First-principles data

- Ag2NiRhF8(10-1) slab in P2/m, terminated by 2 F, with 2 F and Ag2NiRh beneath: DFT-r2SCAN isotropic part of the surface stress tensor (positive for tension) 0.4 N/m